{"compound": "the gas-phase dissociative electron attachment e⁻ + IrCl2Br2 → IrCl2Br⁻ + Br", "method": "B2GP-PLYP-D3(BJ)//ωB97X-D3(BJ)", "remark": "not checked against measurements; a ground state's spin is unsure", "thermochemical threshold energy at 0 K [eV]": -1.43}
{"compound": "β-Si3N4(0001) with 6.0 OH and 6.0 NH per nm²", "system": "reaction AcOH → OAc* + H* (by O-H scission, opening one of the surface's Si-N bonds; AcOH = acetic acid), 1.50 nm² cell, gas at 10 Pa", "method": "transition-state theory on rev-vdW-DF2//r2SCAN+rVV10", "remark": "this method missed its lab check on sticking probabilities; a higher saddle may lie on the way; a lower path may exist; the product can fall back, so it assumes a further step that takes 1 s; the slab has a lower form; with estimated vibrations", "log10 of the net rate per site in s⁻¹, ignoring competing reactions (150 °C)": -24.0, "log10 of the net rate per site in s⁻¹, ignoring competing reactions (250 °C)": -22.2, "log10 of the net rate per site in s⁻¹, ignoring competing reactions (350 °C)": -20.9, "log10 of the net rate per site in s⁻¹, ignoring competing reactions (450 °C)": -19.9}